Formula	System	Method	Remark	Binding energy (positive if bound) relative to interstitial F 4.8 Å into the 4H-SiC (Fermi level at mid-gap of 4H-SiC) [eV]	Binding energy (positive if bound) relative to interstitial F 4.8 Å into the 4H-SiC (Fermi level at the CBM of 4H-SiC) [eV]
carbon dangling bond (three silicon neighbors) with added fluorine near the interface between Al2O3 and the (0001) face of 4H-SiC	1.1 Å from the Al2O3/4H-SiC(000-1) C-face interface (interface 2), on the 4H-SiC side	DFT-HSE06	one site in one model; the site was built around H, so may be tight; a lower structure may be missing; the passivant also bonds to other atoms; includes a wider rearrangement of the stack; not checked against measurements	3.13	-0.01